{"formula": "LaAgAuIn", "sg": "F-43m", "xc": "DFT-r2SCAN", "states at Fermi level with spin-orbit coupling [per eV per atom]": 0.39}
{"formula": "VCoIrGa", "sg": "F-43m", "xc": "DFT-r2SCAN", "states at Fermi level with spin-orbit coupling [per eV per atom]": 0.16}
{"formula": "TiWRe", "sg": "Cmcm", "xc": "DFT-r2SCAN", "states at Fermi level with spin-orbit coupling [per eV per atom]": 0.39}
{"formula": "CaZnSn", "sg": "Pnma", "xc": "DFT-r2SCAN", "states at Fermi level with spin-orbit coupling [per eV per atom]": 0.18}
{"formula": "CaMn4Sn6", "sg": "I-42m", "xc": "DFT-r2SCAN", "states at Fermi level with spin-orbit coupling [per eV per atom]": 0.46}
{"formula": "Ca2Co2Rh2IrB4", "sg": "Fmmm", "xc": "DFT-r2SCAN", "states at Fermi level with spin-orbit coupling [per eV per atom]": 0.41, "cohesive energy with spin-orbit coupling [eV/atom]": 5.54}
{"formula": "WPd6Ag", "sg": "P4/mmm", "xc": "DFT-r2SCAN", "states at Fermi level with spin-orbit coupling [per eV per atom]": 0.33}
{"formula": "Th2PI2", "sg": "P-3m1", "xc": "r2SCAN+rVV10", "states at Fermi level with spin-orbit coupling [per eV per atom]": 0.44}
{"formula": "Ta3Mo", "sg": "Immm", "xc": "DFT-r2SCAN", "states at Fermi level with spin-orbit coupling [per eV per atom]": 0.89}
{"formula": "Ca2MgAu2In3", "sg": "Cm", "xc": "DFT-r2SCAN", "states at Fermi level with spin-orbit coupling [per eV per atom]": 0.35}
{"formula": "Cu3SbS4", "sg": "P-43m", "xc": "DFT-r2SCAN", "states at Fermi level with spin-orbit coupling [per eV per atom]": 0.21}
{"formula": "Nb5WMo4", "sg": "P4/mmm", "xc": "DFT-r2SCAN", "states at Fermi level with spin-orbit coupling [per eV per atom]": 0.57}